DFT results

| formula | space group | case | functional | result |
|---|---|---|---|---|
| tetragonal ordered SnS0.2Se0.8 | I4/mmm | - | SevenNet-l3i5 (machine-learned potential) | shear modulus (VRH average) 20.71 GPa; VRH-averaged elastic modulus E 54.58 GPa; second-order elastic constant C11 77.67 GPa; second-order elastic constant C12 53.53 GPa; second-order elastic constant C13 18.34 GPa; second-order elastic constant C33 112.4 GPa |
| hexagonal ordered Hf0.5Ti0.5As0.5P0.5 | P-6m2 | - | r2SCAN meta-GGA | ab-plane electron-phonon resistivity at 300 K 31.43 μΩ·cm; ρph(300 K) along c 54.19 μΩ·cm; λ 0.188; electron MFP at 300 K 8.737 nm |
| orthorhombic Hg2ZnSeTe2 | Imm2 | pressure: 3 GPa | r²SCANh+SOC | cell volume per atom 29 Å³ per atom |
| tetragonal Au4In2Sn3BiSb2 | I-42m | - | GGA-PBEsol | cell volume per atom 25 Å³ per atom |